Simulation summary

Formula	System	Method	Result
reactant-side complex in the gas-phase protolytic ligand exchange TiF<sub>4</sub> + CH<sub>3</sub>C(O)OH → Ti(CH<sub>3</sub>C(O)O)F<sub>3</sub> + HF	singlet	ωB97X-D3(BJ)	d(Ti–F) for the bond broken by the reaction 1.82 Å; Mayer bond order (MBO) of the Ti–F bond cleaved during the reaction 0.75; d(H–O) for the bond broken by the reaction 0.99 Å; Mayer bond order (MBO) of the H–O bond cleaved during the reaction 0.90; r(Ti–O) for the bond made in the reaction 2.20 Å; Mayer bond order of the Ti–O bond formed in the reaction 0.31
pre-reactive complex for gas-phase ligand exchange between TiH<sub>3</sub>F and AlH<sub>3</sub> to form TiH<sub>4</sub> and AlH<sub>2</sub>F	singlet	ωB97X-D3(BJ)	d(Ti–F) for the bond broken by the reaction 1.74 Å; Mayer bond order (MBO) of the Ti–F bond cleaved during the reaction 1.00; d(Al–H) for the bond broken by the reaction 1.71 Å; Mayer bond order (MBO) of the Al–H bond cleaved during the reaction 0.47; r(Ti–H) for the bond made in the reaction 1.83 Å; Mayer bond order of the Ti–H bond formed in the reaction 0.49
transition state for conversion of Ti(OH)<sub>2</sub>F<sub>2</sub> and H<sub>2</sub>O into Ti(OH)<sub>3</sub>F and HF by homogeneous vapor-phase protonolysis	singlet path	ωB97X-D3(BJ)	length of the breaking Ti–F bond 2.21 Å; Mayer bond index of the breaking Ti···F bond 0.39; length of the breaking H–O bond 1.22 Å; Mayer bond index of the breaking H···O bond 0.44; incipient Ti–O bond distance 1.97 Å; Mayer bond order between the bond-forming Ti and O atoms 0.67